NO adsorbed on the (0001) face of ruthenium already covered with 1.9 cyclopentadienyl ligands per square nanometer, slab area 1.59 × 10⁻¹⁴ cm² per cell by rev-vdW-DF2 → closest N(ads)–Ru(surf) contact 2.02 angstrom, intra-adsorbate N–O bond length 1.25 angstrom